With r2SCAN meta-GGA, we obtain for a (131) slab of C5Ta2Ti4 (C2/m) (remark: on (131), O next to Ta, H to C and Ta) a barrier to splitting adsorbed H2O in r2SCAN of 0.43 eV and a transition-state energy for splitting H2O in r2SCAN of -0.361 eV.